Compound & Case & Theory & Remark & Shortest bond from adsorbate O to surface In [Å] & Shortest bond from adsorbate O to surface P [Å] \\
\hline
atomic O adsorbed on InP(100)-(2×2), ending in P dimers with one H each & coverage 0.72 per nm² & r2SCAN+rVV10 & a bond of the surface opens & 2.12 & 1.55 \\